DFT-r2SCAN predicts that Ag2Au4Bi in Cmcm has a bulk modulus of 95 GPa.
r2SCAN+rVV10 gives AlAgTe₂ in P4̄m2 a bulk modulus of 51 GPa.
r2SCAN+rVV10 predicts that AcTe₃ in Cmcm has a bulk modulus of 40 GPa.
DFT-r2SCAN predicts that V₃Sr₂Ba₂TlO₁₂ in I4₁/acd has a bulk modulus of 74 GPa.
r2SCAN+rVV10 predicts that BiSn₂Li₅ in P4/mmm has a bulk modulus of 36 GPa.
r2SCAN+rVV10 predicts that CuSrPF in P4/mmm has a bulk modulus of 80 GPa.
r2SCAN+rVV10 predicts that KCsI₂ in P4/nmm has a bulk modulus of 12 GPa.
r2SCAN+rVV10 gives AgIn3Sb2Te2 in P-4m2 a bulk modulus of 45 GPa.
DFT-r2SCAN gives GaLu₃N in Pm3̄m a bulk modulus of 107 GPa.
DFT-r2SCAN gives V₂Hg₃O₆ in P2₁/c a bulk modulus of 32 GPa.
r2SCAN+rVV10 gives PdSiS₃ in C2/m a bulk modulus of 28 GPa.
DFT-r2SCAN gives ReW₂C₃ in P6̄2c a bulk modulus of 416 GPa.
r2SCAN+U predicts that TiOSe in P2₁3 has a bulk modulus of 140 GPa.
r2SCAN+rVV10 predicts that Mg₄Te₃S in P3m1 has a bulk modulus of 42 GPa.
r2SCAN+rVV10 predicts that skutterudite Ir₂Sn₃S₃ has a bulk modulus of 118 GPa.
DFT-r2SCAN gives Hf₄AlN₃ in P6₃/mmc a bulk modulus of 205 GPa.
DFT-r2SCAN gives Ca2AlTaO6 in P21/c a bulk modulus of 192 GPa.
DFT-r2SCAN gives LaPt2B2C in I4/mmm a bulk modulus of 201 GPa.
r2SCAN+rVV10 predicts that TlKSe in Pnma has a bulk modulus of 18 GPa.
r2SCAN+rVV10 predicts that Ta₂Bi₂CaO₉ in C2/m has a bulk modulus of 90 GPa.
DFT-r2SCAN gives MnBe₃Se₄ in I4̄2m a bulk modulus of 71 GPa.
DFT-r2SCAN gives CoFe₅B₂ in I4̄m2 a bulk modulus of 216 GPa.
r2SCAN+U+rVV10 gives NiMgO₃ in R3̄ a bulk modulus of 191 GPa.
r2SCAN+rVV10 predicts that Cd₂GeTe₂Se in R3m has a bulk modulus of 45 GPa.
r2SCAN+U gives AgPb2Mg2V3O12 in I41/acd a bulk modulus of 103 GPa.
DFT-r2SCAN predicts that Hf₇C₅Cl₄ in P3̄m1 has a bulk modulus of 59 GPa.
DFT-r2SCAN gives Ti₂LuLiO₆ in Pnma a bulk modulus of 194 GPa.
DFT-r2SCAN gives Sc₄Se₃S in P3̄m1 a bulk modulus of 94 GPa.
DFT-r2SCAN gives PdZr₂Sc in Cmcm a bulk modulus of 96 GPa.
DFT-r2SCAN gives SnGa₂ZnN₄ in P4̄2m a bulk modulus of 175 GPa.
DFT-r2SCAN gives MoPrN₃ in I4₁ a bulk modulus of 140 GPa.
DFT-r2SCAN predicts that TaBS in P3̄m1 has a bulk modulus of 58 GPa.